First-principles data

Calculations on an O atom (bonded to 1 In and 2 Ga; 3.90 Å from the defect) at interstitial H (charge -1; as H on metal; nearest metals Ga at 1.5 Å, In at 2.3 Å, Ga at 3.2 Å, In at 3.3 Å and Ga at 3.3 Å) in non-crystalline In-Ga oxide of metal composition In:Ga = 1:1 with r2SCAN (remark: not checked against measurements; a learned potential made the glass; usually not the lowest form at this charge; without the cell's charged background, about 0.2 eV higher per unit of positive charge; with the core hole its sign may differ) yield an O 1s binding energy shift without final-state effects, relative to the O average in the defect-free film of 0.33 eV and an O 1s binding energy shift in the initial-state approximation, relative to the same atom without the defect of 0.00 eV.
With r2SCAN, we obtain for an H atom (neighbours Zn at 1.75 Å (which has 3 O), Zn at 1.78 Å (3 O), Zn at 2.18 Å (3 O); nearest O at 2.90 and 2.92 Å) at an O vacancy holding one H (charge +1; as H on metal; the missing O was bonded to 4 Zn; nearest metals Zn at 1.9 Å, Zn at 2.0 Å, Zn at 2.1 Å, Zn at 2.7 Å and Zn at 3.4 Å) in non-crystalline In-Zn oxide of metal composition In:Zn = 1:3 (remark: such values missed their lab check, which had only other elements; a learned potential made the glass; the sign means little, as η is near 1) a ²H NMR quadrupolar coupling parameter C_Q of 0.032 MHz and an asymmetry ηQ of the quadrupole coupling tensor of 0.91.
Calculations on an N atom (bonded to 2 C and Hf, and to W of the surface) of intact adsorbed HfCp(NMe2)3 on bare W(110) (coverage 0.88 per nm²) with r2SCAN ΔSCF on r2SCAN+rVV10 geometries (remark: its lab check passed, but had no case like this; partly dissociated, with a bond stretched by over 18%) yield a N 1s binding energy (referenced to the Fermi level, calibrated to one measured line) of 398.47 eV.
Calculations on the reaction Hf* + 4 F* + PMe3(g) → Hf vacancy + HfF4(PMe3)(g) at a top Hf atom (originally bonded to 6 F) on amorphous HfOF2 (1.39 nm² cell) with ωB97M-V//r2SCAN+rVV10 (remark: not checked against measurements; one site of one small amorphous model) yield an energy change of the overall reaction per etched atom of 2.13 eV.
With ωB97M-V/C-PCM//B3LYP-D4, we obtain for H₃PO₄-mediated W–O bond scission in the WO₃ model cluster WO₂(OH)-OWO₂OH in water (2 extra explicit H2O, [etchant] = 1 M, incoming ligand coordinates to the metal first) (remark: this method missed its lab check; includes the metal's uptake of water; the metal may hold too few waters; forms with a further bridge, which can be much lower, were left out) a G(reactant complex) − G(separated reactants) at 25 °C of -53.1 kJ/mol, a ΔG_TS1 relative to the sum of the isolated reactants (W–O bond making, T = 25 °C) of -64.4 kJ/mol, a Gibbs free energy change from the separated reactants to the bond-intact intermediate bearing a new non-water ligand on the metal center at 25 °C of -60.9 kJ/mol, a G(TS2) − G(separated reactants) for the W–O bond-breaking step at 25 °C of -17.4 kJ/mol and a ΔG(separated reactants → product complex) at 25 °C of -32.2 kJ/mol.
Calculations on tetragonal P42/nmc Hf₀.₅Zr₀.₅O₂ with Ga and P substituting 3.12% and 3.12% of the cations, respectively (fully relaxed, single Hf₁₅Zr₁₅GaPO₆₄ SQS) with LDA (remark: the same calculation in r2SCAN+rVV10 missed its lab check; linear only in small fields) yield a ⟨ε^S⟩, static relative permittivity of 42.2, a smallest principal component of the clamped static dielectric tensor of 24.9, an intermediate principal static dielectric constant at constant strain of 47.0 and a maximum principal value of the clamped static dielectric tensor (constant strain) of 54.6.
Calculations on a top Y atom (originally bonded to 3 O and 3 F) carrying 1 PMe3 on fluorinated bixbyite Y2O3(111), with 3.1 F per nm² (1.94 nm² cell) with r2SCAN+rVV10 (remark: a state may be metastable) yield a Bader charge on Y of 2.22 e, a sum of the Bader charges of the ligands of 0.09 e, an outward displacement of the Y atom of 0.13 Å, a shortest Y–surface bond length of 2.21 Å and a number of unbroken bonds between the Y atom and the surface of 6.
With rev-vdW-DF2, we obtain for diffusion of subsurface O toward the Pd(111) surface (oxygen overlayer of 5.0 atoms/nm² (3 per cell), most loosely bound atom migrating from its most stable interstitial site in the top 2.15 Å to its most stable adsorption site, others left adsorbed) (remark: not checked against measurements) an overall electronic energy barrier (w/o ZPVE) of 0.15 eV, a zero-point energy correction to the barrier of -0.02 eV and a rate prefactor ν at 300 °C of 7.4e+12 s⁻¹.
With PBEsol on HSE06 geometries, we obtain for N on O's site next to Ta on Hf's site in HfZrO4 (Pc) (polar orthorhombic phase, Hf and Zr in alternate (001) planes, charge +1, spin 1/2, on the O site with 2 Hf and 1 Zr at a mean 2.11 Å, about C1 symmetry, nucleus: Hf with 6 O at 2.03 to 2.24 Å and 1 N at 2.25 Å, 2.25 Å from the atom with the most spin) (remark: this charge is never the stable one) a Voronoi atomic spin population ρ of -0.005 electrons.
With PBEsol, we obtain for an individual Ti atom on the (100) surface of Ir (remark: the same calculation in r2SCAN+rVV10 missed its lab check on barriers) a lowest hopping diffusion barrier of 1.007 eV and a surface exchange barrier of 1.725 eV.
With RPBE ΔSCF on r2SCAN+rVV10 geometries, we obtain for an F atom (in F4W; bonded to W) of reacted WF6 (split into F4W (on Ta) and 2 × F (on Ta)) on clean Ta(110) surface (at a coverage of 0.81/nm²) (remark: not checked against measurements; other products may be lower) a ΔBE(F 1s) vs. F bonded to W in WF₆(g) (adsorbate-free surface work function Φ added) of -4.07 eV.
Calculations on an Al–vacancy defect pair (AlGa–VZn) in Ga1 In1 O4 Zn1 (P2/m) (ordered-cation model, N↑ − N↓ equivalent to 1 μB at q = +1 and 0 μB at q = 0) with r2SCAN (remark: one charge is never the lowest (negative U); the spin is unsure; such values missed their lab check) yield an energy of the effective phonon mode at charge +1, 1D configuration coordinate for the +1/0 transition of 23 meV, a Franck–Condon shift dFC in charge state 0, from the geometry of charge state +1 of 1.28 eV, a mean number of phonons emitted (Huang–Rhys factor) on relaxing in charge state 0 from the charge +1 geometry of 42 and an energy of the effective phonon mode at charge 0, 1D configuration coordinate for the +1/0 transition of 27 meV.
With RPBE//rev-vdW-DF2, we obtain for the reaction Rh(MeCp)(chd)* → Rh(chd)* + (MeCp)* on Rh(211) precovered with 7.9 O per nm² (1.78 nm² cell, chd: 1,3-cyclohexadiene) (remark: the layer rearranges into a higher form than its reference, and a lower one may exist) an apparent activation energy relative to the gas-phase reactant of 1.99 eV.
Calculations on a Ga atom (bonded to 6 O; 3.60 Å from the defect) at an O vacancy (charge 0; the missing O was bonded to 2 In and 1 Ga; nearest metals Ga at 1.5 Å, In at 1.9 Å, In at 2.4 Å, In at 3.2 Å and Ga at 3.3 Å) in non-crystalline In-Ga oxide of metal composition In:Ga = 2:1 with HSE06 on r2SCAN geometries (remark: such values missed their lab check; a learned potential made the glass) yield a ⁷¹Ga quadrupolar coupling constant C_Q of 20.2 MHz.
Calculations on the reaction In-O-H* + SiMe3(NMe2) → In-O-SiMe3* + HNMe2 (next cycle's ligand exchange; following O-H* + InMe3 → O-InMe2* + CH4 and then O-InMe2* + H2O → O-InMe(OH)* + CH4 and then O-InMe(OH)* + H2O → O-In(OH)2* + CH4; the grafted In is bonded to one O and one OH of the surface) on α-cristobalite SiO2(101) with 4.9 single silanols per nm² (1.63 nm² cell) with RPBE//r2SCAN+rVV10 (remark: r2SCAN+rVV10 missed its lab check on barriers; a higher saddle may lie on the way; a lower path may exist; the saddle covers only a later part of the step; the starting surface has a lower form) yield a ΔE‡ relative to the adsorbed reactants of 0.73 eV, a barrier height measured from the separated reactants of 0.90 eV and an overall barrier height including desorption, max(Ej − Ei) over all states i and later states j of 0.90 eV.
With G0W0@ωB97X-D3(BJ)//ωB97X-D3(BJ), we obtain for gaseous ZrF(NH2) (name: amidofluorozirconium) (remark: not checked against measurements; a ground state's spin is unsure) a binding energy of occupied level 7 counted down from the HOMO, degenerate levels counted once of 16.3 eV, a binding energy of occupied level 8 counted down from the HOMO, degenerate levels counted once of 25.8 eV, a binding energy of occupied level 9 counted down from the HOMO, degenerate levels counted once of 33.8 eV, a binding energy of occupied level 10 counted down from the HOMO, degenerate levels counted once of 36.2 eV, a binding energy of occupied level 11 counted down from the HOMO, degenerate levels counted once of 37.3 eV and a binding energy of occupied level 12 counted down from the HOMO, degenerate levels counted once of 38.0 eV.
Calculations on an O atom (bonded to 2 In and 1 Ga at 1.91 to 2.09 Å) in a-In–Ga–Zn–O with cation ratio In:Ga:Zn = 3:2:1 (non-defective cell, melt-quench realization 6) with r2SCAN (remark: such values missed their lab check; a learned potential made the glass) yield a ¹⁷O QCC (C_Q) of 5.73 MHz and an asymmetry ηQ of the quadrupole coupling tensor of 0.34.
Calculations on Zr(CH3C(CH2)CH3)CpCl2 adsorbed on Al-terminated D023-ZrAl3(110) with RPBE//rev-vdW-DF2 (remark: the same calculation in rev-vdW-DF2 missed its lab check; a bond is so stretched that an adsorbate may be little more than its pieces; some starts fell apart, so it may be short-lived) yield a formation energy relative to Zr(s), CH₄(g), HCl(g) and H₂(g) of 6.89 eV.
Calculations on anion-substituted WZ Zn₀.₆₇Mg₀.₃₃O ([Se] = 4.17% of anions) (zero stress, one Zn₃₂Mg₁₆O₄₆Se₂ special quasirandom structure (SQS), single-domain) with r2SCAN (remark: not checked against measurements) yield an e33 of 1.42 C/m², an e31 of -0.60 C/m², an e15 of -0.44 C/m² and an e31,f of -1.36 C/m².
Calculations on a Sn–H defect pair (Sn_Ga–Hᵢ) in wurtzite GaN (P6₃mc) (most stable configuration of each charge state) with DD-r2SCAN (remark: the pair may not be bound; not checked against measurements) yield a minimum principal component of the elastic dipole tensor, charge state +2, Fermi level at the valence band maximum (positive for expansion) of 10.7 eV, an intermediate principal value of the elastic dipole tensor (positive = expansive) for charge state +2, Fermi level at the VBM of 14.2 eV and a largest principal value of the elastic dipole tensor in charge state +2 with the Fermi level at the VBM (positive for lattice expansion) of 18.4 eV.
With PBEsol, we obtain for a 3-atom Ni cluster on bare rutile TiO2(110) (lowest form found, unreacted with the surface) (remark: the same calculation in r2SCAN+rVV10 missed its lab check; depends on the slab's thickness) a cluster binding energy per atom vs. separated adatoms on the surface (positive = bound) of 0.34 eV, an adatom detachment energy (one atom, final state an isolated adatom) of 0.70 eV, a formation energy per atom with respect to bulk metal of 1.94 eV and a cluster binding energy per atom with respect to atoms in vacuum (> 0 if bound) of 3.52 eV.
With HSE06, we obtain for a Cl–Sr defect pair (ClO–SrZr) in m-ZrO₂ (charge -2, spin 1/2, on the O site with 3 Zr at a mean 2.09 Å, about C1 symmetry, nucleus: O with 4 Zr at 2.11 to 2.40 Å, 2.14 Å from the atom with the most spin) a Fermi contact hyperfine coupling a_iso of ¹⁷O of 2.55 MHz, an anisotropic ¹⁷O hyperfine coupling constant b (A∥ = a + 2b) of -5.84 MHz, a ¹⁷O NQCC of 0.64 MHz, an asymmetry of the EFG tensor of 0.67, a Voronoi atomic spin population ρ of 0.066 electrons and a p contribution to the site's PAW-sphere spin magnetisation of 0.009 electrons.
With HSE06-D3(BJ)//r2SCAN+rVV10, we obtain for the reaction Zr(NMe2)3* + F* + HNMe2(g) → Zr(NMe2)4* + HF(g) at a top Zr atom (originally bonded to 6 F) on a-ZrF₄ (in-plane supercell area: 1.39 nm2) (remark: not checked against measurements; a state may be metastable; one site of one small amorphous model) an energy change on ligand uptake of 2.06 eV.
Calculations on the reaction AlH3(N(CH3)3)* → AlH2(N(CH3)3)* + H* on Al-terminated RuAl(100) precovered with 1.9 chd per nm² (1.61 nm² cell, chd: 1,3-cyclohexadiene) with harmonic transition-state theory on optB88-vdW//rev-vdW-DF2 (remark: the same calculation in rev-vdW-DF2 missed its lab check on clean surfaces' barriers; may be too fast, as any rise to the separated fragments isn't counted) yield a log10 of the rate constant of the forward reaction in s⁻¹ at 200 °C of 6.0, a log10 of the rate constant of the forward reaction in s⁻¹ at 300 °C of 7.3, a log10 of the rate constant of the forward reaction in s⁻¹ at 400 °C of 8.2 and a log10 of the reactive uptake coefficient at 300 °C, excluding site blocking by the layer of 0.0.